Computed values

atomic H adsorbed on bare IrO2(110), coverage 0.83 per nm² by RPBE (remark: the thin slab distorts) => length of the shortest adsorbate-to-surface H-O bond 0.97 Å